Crystal	Symmetry	Method	Mean atomic volume [Å³ per atom]
SrNbO2	P-1	DFT (r2SCAN)	16.0